Computed values

rock-salt cadmium(II) oxide
functional: r²SCAN+SOC
r2SCAN+SOC band gap: 0.08 eV
experimental value: optical gap = 2.1 eV (mostly optical values, may exceed electronic gap)

CaAg4Cl6 (Cm, No. 8)
functional: r²SCAN+SOC
r2SCAN+SOC band gap: 2.20 eV